r²SCAN+SOC run on Ti2Mo8Ge3Si3 (P1), neutral Ge vacancy (next to 2 Ge and 8 Mo), 32-atom cell, from the pure elements (remark: doubtful: it includes the strain energy of another functional's geometry) finished: ΔEf = 0.72 eV
DFT-HSE06 run on Pd3AgZn (C2/m), neutral C_i, 30-atom host supercell, chemical potentials taken from the elemental phases (remark: doubtful: it includes the strain energy of another functional's geometry) finished: ΔEf = 2.00 eV
DFT-HSE06 run on Sr2Ga3Al (P-6m2), neutral Al_i, 24-atom host supercell, chemical potentials taken from the elemental phases (remark: doubtful: it includes the strain energy of another functional's geometry) finished: ΔEf = 1.21 eV
SevenNet-0+D3(BJ) (machine-learned potential) run on SrTaNO2 (I4cm), neutral V_O, 40-atom host supercell, chemical potentials taken from the elemental phases finished: ΔEf = 6.20 eV
DFT-r2SCAN run on Cd3AsCl2Br (Pm), neutral Cl_i, 28-atom host supercell, chemical potentials taken from the elemental phases finished: ΔEf = -0.71 eV
DFT-PBEsol run on IrCuAl6 (P4/mmm), neutral Al vacancy (next to 8 Al and 4 Cu), 32-atom cell, from the pure elements finished: ΔEf = 0.85 eV
SevenNet-l3i5 (machine-learned potential) run on SrPd6Sb4 (P-6m2), neutral Pd_Sb (9-fold site), 33-atom host supercell, chemical potentials taken from the elemental phases finished: ΔEf = 1.45 eV
DFT-r2SCAN run on Sr2Rh4PdSb3 (P-4m2), neutral V_Rh (site 3 of 3), 30-atom host supercell, chemical potentials taken from the elemental phases finished: ΔEf = 0.03 eV